According to r2SCAN+rVV10, ullmannite-type IrSSb has a magnetization M of 0.00 μB/atom.
At the DFT-r2SCAN level, Th2Se3 (thorium selenide) (Pnma, orthorhombic) (remark: the magnetic order is undecided) shows a magnetization M of 0.05 μB/atom.
At the DFT-PBEsol level, a (110)-oriented surface of CuCrO4 (copper chromium oxide) (Cmcm, orthorhombic) shows a surface energy γ of 0.47 J/m2.
At the r2SCAN+rVV10 level, a neutral tellurium vacancy defect in AsBiPb2Te2 (C2/c, monoclinic) (Te-rich) shows a formation energy of 1.75 eV.
According to DFT-r2SCAN, magnesium at an interstitial site in O7Ru2Y2 pyrochlore has a ΔV on adding one Mg atom of 12.1 Å3 and a net cell magnetic moment change ΔM for one added Mg atom of 0.00 μB.
At the DFT-r2SCAN level, a (0001)-oriented surface of Sc-Zr-Mn-Co compound ScZrMnCo3 (R3m, rhombohedral) shows a surface energy γ of 2.18 J/m2.
At the DFT-r2SCAN level, Sc6MgRu5 (Immm) shows an average energy of a set of vacancies of 1.12 eV.
According to r2SCANh, Cu4ZrTe4 (copper zirconium telluride) (I-42m, tetragonal) has a magnetization M of 0.00 μB/atom.
According to the study of a defect (r2SCAN, against HSE06's band edges), aluminum at an interstitial site in Bi2ZrO5 (bismuth zirconium oxide) (Pnma, orthorhombic) has a formation energy of the defect with the Fermi level at mid-gap, under growth conditions that favour it of 1.84 eV and a midgap interstitial formation energy E_form relative to the elemental phase of -3.33 eV.
According to a search for hops corrected in HSE06 (with a learned potential, which alone relaxed some or all structures), MgO8Si2Sr3 (C2/c, monoclinic) (remark: here with no correction for the supercell's size) has a HSE06 migration barrier of interstitial Cu along the lowest-energy path of 0.681 eV.
According to DD-r2SCANH with spin-orbit coupling, Na3O12Si3TaZr (Cc, monoclinic) has an offset of the lowest direct gap above the band gap computed with DD-r²SCANH of 0.00 eV.
At the DD-RSH-CAM, as a correction to r2SCAN+rVV10 level, a (0001)-oriented surface of Bi2Br9Cs3 perovskite (against: water) (remark: the crystal distorts in a learned potential) shows a DD-RSH-CAM ionization potential of 7.04 eV and an EA (DD-RSH-CAM) of 2.99 eV.
At the DFT-r2SCAN level, the (111) surface of La6Sn3O2 (Cmmm) shows a surface energy γ of 0.69 J/m2.
According to r2SCAN+U+rVV10, CuTiF6 (copper titanium fluoride) (P-1, triclinic) has a magnetization M of 0.00 μB/atom.
At the DFT-r2SCAN level, Ti6Ga2N (P-3m1) shows a cell volume per atom of 14.8 Å³/atom.
At the DFT-r2SCAN level, a (010)-oriented surface of SrRuO3 (strontium ruthenium oxide) (Pnma, orthorhombic) shows a surface energy γ of 1.34 J/m2.
According to DFT-r2SCAN, the Li-Mg-Ag compound LiMg2Ag2 (Cmcm, orthorhombic) has a cell volume per atom of 17.8 Å³/atom.
At the DFT-HSE06 level, Y2MgSe4 (Fd-3m) shows a calculated smallest direct band-gap energy Eg,dir of 2.17 eV and a calculated band-gap energy (incl. SOC) of 2.02 eV.
According to DFT-r2SCAN, the Sc-Fe compound ScFe2 (Fd-3m, cubic) has a minimum anti-site pair energy of 2.14 eV.
According to DFT-r2SCAN, a (10-14)-oriented surface of Er-Mn-Co compound Er3Mn2Co7 (R-3m, rhombohedral) has a surface energy γ of 1.85 J/m2.
At the band alignment in G0W0 (on r2SCAN's bands) level, the (001) surface of Mg3Si4O10(O2) (Cc) shows a G0W0 ionization potential of the most stable surface of 10.11 eV and an E_vac − E_CBM (G0W0, most stable face) of 2.37 eV.
According to DFT-r2SCAN, the Ti-Nb compound Ti5Nb (Cm, monoclinic) has a magnetization M of 0.00 μB/atom.
At the r2SCAN+rVV10 level, MnIn15Sb8P8 (C2) shows a maximum local moment m_max of 3.93 μB, a μ0M of 0.05 T, a modulus of the electron spin polarization P(EF) of 92 % and an energetic preference for ferromagnetism over the lowest-lying alternative ordering of 13 meV per magnetic atom.
According to DFT-r2SCAN, iron at an interstitial site in CdO (cadmium oxide) (Fm-3m, cubic) has a ΔV on adding one Fe atom of 28.6 Å3 and a net cell magnetic moment change ΔM for one added Fe atom of 4.06 μB.